Simulation summary

Mg2Cu3Ge (R-3m, #166) by linear response in r2SCAN → λ 0.27
CoNi4Zn2Si8 (I4/m), spin-orbit: if heavy by linear response in r2SCAN → λ 0.48
Rb3Po4O12 (Im-3m, #229) by linear response in PBEsol → λ 0.62
Nb2ReB2 (P4/mbm, #127) by linear response in PBEsol → λ 0.41